Computed values

SnO₂ (P42/mnm) doped on the Sn site at an atomic ratio Si/(Si + Sn) = 3.12% (8.6×10²⁰ cm⁻³), periodically doped with neutral impurities, r2SCAN cell parameters from before doping, excluding SOC by LAK on r²SCAN geometries (remark: not checked against measurements) → VBM shift upon doping, with host-core alignment 0.129 eV, unfolded spectral weight of the valence band maximum 80 %, proportion of the VBM wavefunction residing on Si 0.0 %, dopant-induced CB edge shift (host-core reference) -0.046 eV, spectral weight retained by the conduction band edge 100 %, silicon character of the conduction band edge 1.1 %
SiO₂ layer on Si₀.₅Ge₀.₅(001) strained to match silicon in-plane, Si dangling bond (backed by two Si and one Ge, a centre of the Pb family) near the interface, 0.9 Å into the Si0.5Ge0.5 from interface 1, total charge 0, reaction: Si• + H2 → Si-H + H by HISS + transition-state theory with a kT/h prefactor (remark: one path at one site in one model; the released atom ends up bonded, not free; the reactants have a lower arrangement; the same calculation in HSE06 missed its lab check) → lg(kf/s⁻¹), ZPE-corrected, at 125 °C 1.1, lg(kf/s⁻¹), ZPE-corrected, at 400 °C 6.1
amorphous gallium zinc oxide with an atomic Ga:Zn ratio of 5:1, O atom (bonded to 2 Ga and 1 Zn; to 3 Ga without the defect; 2.91 Å from the defect) at an O vacancy holding one H (charge +1; as H on metal; the missing O was bonded to 3 Ga; nearest metals Ga at 1.8 Å, Ga at 2.0 Å, Ga at 2.0 Å, Zn at 3.2 Å and Ga at 3.4 Å) by HSE06 on r²SCAN geometries (remark: such values missed their lab check; a learned potential made the glass; includes a lasting rearrangement of the glass) → ¹⁷O NMR quadrupolar coupling parameter C_Q -6.04 MHz
monoclinic ZrO₂, zirconium-site silver by r2SCAN (remark: the spin is unsure) → N_unpaired (q = +1) 0.0, N_unpaired (q = 0) 1, N_unpaired (q = -1) 0.0, N_unpaired (q = -2) 1, N_unpaired (q = -3) 0.0, Ag site-projected magnetic moment inside the PAW augmentation sphere, defect charge 0 0.31 Bohr magnetons
intermetallic Co₂Al₉ (P2₁/c) by r²SCAN+rVV10//rev-vdW-DF2 (remark: not checked against measurements) → harmonic-level free energy change on formation from the elements at 200 °C -0.264 eV atom⁻¹, harmonic-level free energy change on formation from the elements at 300 °C -0.261 eV atom⁻¹, harmonic-level free energy change on formation from the elements at 400 °C -0.257 eV atom⁻¹
Mo(110), with half a layer of O in threefold hollows (2×1), reaction aniline → C6H6N* + H* (by C-H scission, on the surface's metal atoms), 1.12 nm² cell, gas at 10 Pa by transition-state theory on optB88-vdW//r²SCAN+rVV10 (remark: r2SCAN+rVV10 missed its lab check on sticking probabilities; with estimated vibrations) → log10 of the rate constant from the adsorbed state in s⁻¹ at 250 °C 1.6
antiparallel bilayer of CdI2-type ZnCl2 on H-MoTe2 in AbA AcB stacking, stacking written from the bottom layer up, anion sites capitalized, lattice mismatch fully accommodated by strain by optB86b-vdW (remark: not checked against measurements) → dipole potential step (upper vacuum relative to lower vacuum) 84.1 mV
gaseous Rh(allyl)2, name: bis(allyl)rhodium by r²SCAN-D4//ωB97X-D3(BJ) (remark: not checked against measurements) → vertical ionisation energy (VIE) 7.24 eV, first adiabatic ionization energy 6.34 eV, EA_vert 1.11 eV, EA_adiab 1.43 eV, negative-ion vertical detachment energy 1.58 eV
vacancy-compensated Mg-doped wurtzite GaN (Mg on 12.5% of cation sites, vacancies on 4.17% of N sites), σ = 0, single SQS configuration, Ga₄₂Mg₆N₄₆ by PBEsol (remark: not checked against measurements; the gap is narrow, which makes responses unsure) → kt² 3.0 %
gas-phase dissociation Al(OiPr)3 → Al(OiPr)2 + OiPr by r²SCAN-D4//ωB97X-D3(BJ) (remark: not checked against measurements) → D_0 4.72 eV
unmodified copper (100), ordered monolayer of the phosphonic acid C4H11O3P (R-PO(OH)2 → RPO3H* + ½ H2, R = butyl), packing density 5.26 molecules/nm², 2 per supercell by BEEF-vdW on rev-vdW-DF2 geometries (remark: not checked against measurements; a proton has passed between the heads, so the equation gives their average form) → SAM formation energy per molecule vs the unfunctionalized surface and gas-phase precursor (negative if exothermic) -1.40 eV
wurtzite AlN doped with Si (12.5% of cation sites), charge-compensated by cation vacancies (4.17% of cation sites), σ = 0, single SQS configuration, Al₄₀Si₆N₄₈ by r2SCAN → stiffened longitudinal acoustic velocity along c 10.93 km/s
monoclinic HfO2(010) between W(110) electrodes, O atom (bonded to 3 Hf at 2.04 to 2.33 Å and 1 W at 2.06 Å; 2.1 Å into the monoclinic HfO2(010) from the electrode's outer plane) in a stack by LAK ΔSCF on r²SCAN geometries (remark: atoms' shifts narrowly missed their lab check; one small model of the interface; the shift's zero is unsure by a few tenths of an eV) → O 1s BE shift (reference: mean peak position in monoclinic HfO₂(010), 3–5.5 Å from the metal) -0.29 eV
amorphous In-Ga-Zn-O (In:Ga:Zn = 2:2:1), O atom (bonded to 2 Ga and 1 Zn; 3.72 Å from the defect) at interstitial H (charge +1; as a hydroxyl; nearest metals Zn at 2.5 Å, Zn at 2.6 Å, Ga at 2.7 Å, In at 2.7 Å and In at 2.9 Å) by LAK on r²SCAN geometries (remark: such values missed their lab check; a learned potential made the glass) → ¹⁷O NMR quadrupolar coupling parameter C_Q 3.49 MHz
TiN(111) with 1 ML NH on the next N sites and adsorbed CO, adsorbed as the whole molecule, 1.08 per square nanometre by r²SCAN+rVV10 (remark: not checked against measurements; an idealized termination; a bond of the surface opens) → E_slab+ads − E_slab − E_ads,free -0.57 eV
amorphous In-Ga-Zn-O (In:Ga:Zn = 1:1:2), O atom (bonded to 2 In, 1 Ga and 1 Zn; 3.39 Å from the defect) at an O vacancy holding one H (charge +1; as H on metal; the missing O was bonded to 2 In and 2 Zn; nearest metals Zn at 1.9 Å, In at 2.1 Å, In at 2.5 Å, Zn at 3.0 Å and Ga at 3.4 Å) by LAK on r²SCAN geometries (remark: such values missed their lab check; a learned potential made the glass; the sign means little, as η is near 1) → ¹⁷O NMR quadrupolar coupling parameter C_Q -1.93 MHz
the gas-phase dissociation WO2(NH2)⁺ → WO2⁺ + NH2 by ωB97M-V//ωB97X-D3(BJ) (remark: not checked against measurements) → reaction energy for dissociation at 0 K 4.75 eV
molybdenum silicide Mo₅Si₃ (I4/mcm), molybdenum-on-silicon antisite defect, Si(8h) by r²SCAN + defect scattering theory (remark: not checked against measurements) → direction-averaged residual resistivity per atomic percent in the dilute limit 57.5 μΩ cm per at.%, dilute-limit defect resistivity per at.% for current along a 56.4 μΩ cm per at.%, specific residual resistivity along the c axis (dilute limit) 59.6 μΩ cm per at.%
hexagonal GaN, gallium-site cadmium, spin-polarized, total moment 1 μB at charge state 0 and 0 μB at charge state -1 by HISS (remark: such values missed their lab check) → Franck–Condon relaxation energy in charge state 0 after a vertical transition from charge state -1 0.51 eV, dimensionless Huang–Rhys coupling constant S for the defect relaxing in charge state 0 from its charge -1 geometry 13, ħΩ (charge 0, 0/-1 configuration coordinate) 32 meV, Franck–Condon relaxation energy in charge state -1 after a vertical transition from charge state 0 0.65 eV, dimensionless Huang–Rhys coupling constant S for the defect relaxing in charge state -1 from its charge 0 geometry 15, ħΩ (charge -1, 0/-1 configuration coordinate) 38 meV
wurtzite AlN (P6₃mc), interstitial hydrogen atom, N_defect = 1e20 cm^-3, charge state +1, free-carrier scattering omitted by HSE06 (partly with r²SCAN force constants) + T-matrix and Boltzmann transport (remark: the same calculation in r2SCAN missed its lab check on dopants that give free carriers; the defect's scattering is probably a little low; rough, as an atom is too loosely held to be harmonic) → lattice thermal conductivity perpendicular to the c axis at 300 K 141 W/(m·K), c-axis lattice thermal conductivity κL at 300 K 118 W/(m·K)
a-SiO₂ surface at a coverage of 4.1 OH/nm², band of the Hf-N stretch of N bonded to two C and Hf (mixed with the skeletal bend at N bonded to two C and Hf; the lower in wavenumber of 2 such; one mode per cell) at the reacting site before the step O-H* + O-Hf(C5H5)(NMe2)2* → (O)2Hf(C5H5)(NMe2)* + HNMe2 (earlier: HfCp(NMe2)3 binds at O-H and loses NMe2 as HNMe2), cell covering 1.5 square nanometres by r²SCAN+rVV10 (remark: such values missed their lab check in r2SCAN+rVV10; one small patch, and a learned potential made the glass) → harmonic wavenumber 509 cm-1, harmonic vibrational frequency upon H-to-D isotopic substitution 452 cm-1
tantalum phosphide TaP (I4₁md), freestanding (112) thin film (t = 1.09 nm), Ta-terminated upper face, dissimilar lower face, 10 atomic layers by r2SCAN (remark: this method missed its lab check on elements' work functions; magnetic here, unlike the bulk, perhaps spuriously) → work function Φ averaged over both faces 4.15 eV
zincblende GeSi, germanium-site bismuth, ordered model, q = +1 by r2SCAN → on-site IFC of Bi (isotropic) 11.8 eV/Å²
Mo(HN(CH3)2)(NH2) adsorbed on Mo/N-terminated β-Mo2N(001) by rev-vdW-DF2 → shortest bond from adsorbate Mo to surface Mo 2.27 Å, shortest N-Mo distance (adsorbate N, surface Mo) 2.16 Å, longest intra-adsorbate Mo-N bond length 2.24 Å, adsorbate C–N bond length 1.48 Å
aqueous [Co(C2H3N4)(H2O)5]⁺, octahedral, quartet, ligand bound by 1 ring N; ligand, in any protonation state: 3-amino-1,2,4-triazole by B3LYP-D4/C-PCM with no outer waters → highest normal-mode frequency (harmonic) 3828 cm-1
amorphous indium zinc oxide with an atomic In:Zn ratio of 1:3, In atom (neighbours O at 2.14, 2.17, 2.17, 2.21 and 2.26 Å; nearest metal Zn at 3.14 Å; 2.0 Å from the defect) with the most spin in its sphere at an O vacancy (charge +1; the missing O was bonded to 2 In and 2 Zn; nearest metals In at 2.0 Å, Zn at 2.4 Å, In at 2.5 Å, Zn at 2.7 Å and Zn at 2.8 Å) by r2SCAN (remark: not checked against measurements; a learned potential made the glass; it may ionize in a larger cell; this method's Ga and In couplings were 30 to 70% too small in two measured radicals; the isotropic part lacks core polarization; this form is never the stable one in HSE06) → A_iso(¹¹⁵In) 1970 MHz, smallest-magnitude principal value of the ¹¹⁵In hyperfine tensor 1912 MHz, A_mid(¹¹⁵In) (hyperfine principal value of intermediate magnitude) 1917 MHz, A_max(¹¹⁵In) (hyperfine principal value of largest magnitude) 2080 MHz
gaseous Ru(CO)3(OH2), name: aquatricarbonylruthenium by ωB97X-D3(BJ) → maximum bond angle θ(C-Ru-O) 173 degrees
initially bare Si(100), with buckled dimers (p(2×2)), after adsorbing 8.5 F per nm², 1.18 nm² cell by r²SCAN+rVV10 (remark: a rebuilt layer, which a real surface needn't reach) → number of back bonds broken in the simulation cell 1
indium phosphide InP (F4̄3m), Y substituting for In at the (111) coherent twin boundary, rotational twin, 0 charge state, energy at its bulk site set to zero by PBEsol on rescaled r²SCAN geometries (VASP) (remark: not checked against measurements) → relative energy of the site in a hexagonally stacked layer 1.3 Å from the fault centre towards the anion-terminated face -0.049 eV, site energy ΔE in a cubic stacking environment, 2.1 Å from the centre of the planar defect towards the cation-terminated face -0.048 eV
the gas-phase dissociative ionization e⁻ + Ru(O2CH) → Ru + O2CH⁺ (rearranged) + 2 e⁻ by r²SCAN-D4//ωB97X-D3(BJ) (remark: not checked against measurements; an atom's spin-orbit lowering may be too small) → thermochemical threshold at 0 K 11.29 eV
anatase TiO₂ (I4₁/amd), oxygen-site nitrogen, charge state -1 by r2SCAN → Bader charge of one O atom 4.0 Å from the defect center -1.16 e, mean Bader charge on 2 Ti atoms at 4.3 Å from the defect centre 2.32 e
tetragonal (P42/nmc) HfO2 with Y on 3.12% of the cation sites, Gd on 3.12% of the cation sites and compensating vacancies on 1.56% of the O sites, stress-free, one quasi-random Hf30YGdO63 cell by r²SCAN+rVV10 (remark: not checked against measurements) → arithmetic mean of the Voigt and Reuss bulk moduli 202 GPa, G_VRH 57 GPa